Computed values

When the band of the Si-O stretch of OH bonded to Si (mixed with the motion of the slab's own bonds; the lower in wavenumber of 2 such; one mode per cell) at the reacting site before the step O-HfCl3* + H2O2 → O-HfCl2(OOH)* + HCl (earlier: HfCl4 binds at O-H and loses Cl as HCl) on hydroxylated α-cristobalite SiO2(101) (single silanols, 4.9 OH/nm²) (1.6 nm² surface cell) is calculated with HSE06-D3(BJ), the average length of the stretching bonds is 1.627 Å.